formula & symmetry & system & method & calculated band gap [eV] \\
\hline
Zn$_{2}$Au$_{2}$YSr & P-3m1, trigonal & - & HSEsol & 0.00 \\
Ta2NiSi2 & C2/m & (001) surface, 8.0 Å film & r2SCAN+rVV10 & 0.00 \\
Zr$_{4}$HfC$_{4}$N & I4/mmm, tetragonal & (110) surface plane, film thickness 9.3 Å & GGA-PBEsol & 0.00 \\
silicon monosulfide & Cmc2$_{1}$, orthorhombic & - & HISS & 1.08 \\
Nb2AsP & Imm2 & - & rMS-RPBEl & 0.00 \\
IrScY & Pnma, orthorhombic & (001) surface plane, film thickness 8.6 Å & HSEsol & 0.00 \\
InAg & P2$_{1}$/m, monoclinic & (100) surface plane, film thickness 6.5 Å & HSE & 0.00 \\
Al$_{2}$Ga$_{3}$NP$_{4}$ & Cm, monoclinic & (010) surface plane, film thickness 7.5 Å & LDA & 1.47 \\
Sn$_{6}$Au$_{3}$Pd & P2$_{1}$/c, monoclinic & (001) surface plane, film thickness 14.4 Å & HSE & 0.00 \\
ZnMoZrHf & F-43m, cubic & (110) surface plane, film thickness 7.0 Å & GGA-PBEsol & 0.00 \\
BiRu$_{2}$Sc & Fm-3m, cubic & (110) surface plane, film thickness 9.1 Å & HSE & 0.00 \\
Pd$_{4}$Se$_{7}$S & P3m1, trigonal & - & HSE06+D3(BJ) & 0.00 \\
Zn$_{6}$Ag$_{3}$Au$_{2}$ & - & (001) surface slab, roughly 10 angstroms thick, using the ordered phase's crystallographic axes, outermost gold atoms replaced by mercury & HISS & 0.00 \\
BaTeSe$_{2}$ & C2/c, monoclinic & (001) surface plane, film thickness 14.4 Å & rVV10 & 0.49 \\
ScKSe$_{2}$ & P-3m1, trigonal & - & LDA & 1.29 \\
Bi$_{5}$SnIn$_{2}$Ni$_{4}$ & P-42m, tetragonal & - & HSE & 0.00 \\